LaCo4B (P6/mmm): theory against experiment

### Lattice constant a
| source | value | notes |
|---|---|---|
| lab | 5.172 Å | CeCo4B type, 298 K |
| lab | 5.185 Å | CeCo4B type, 298 K |
| PBEsol | 5.058 Å | calculated |
| r²SCAN | 5.159 Å | calculated |
| PBE | 5.137 Å | calculated |

### Lattice constant c
| source | value | notes |
|---|---|---|
| lab | 6.863 Å | CeCo4B type, 298 K |
| lab | 6.86 Å | CeCo4B type, 298 K |
| lab | 6.88 Å | CeCo4B type, 298 K |
| PBEsol | 6.731 Å | calculated |
| PBE | 6.815 Å | calculated |
| r²SCAN | 6.714 Å | calculated |

### Net moment
| source | value | notes |
|---|---|---|
| lab | 0.533 μB | saturation moment per atom, CeCo4B type |
| PBEsol | 0.54 μB/atom | calculated |
| r²SCAN | 0.71 μB/atom | calculated |
| PBE | 0.568 μB/atom | calculated |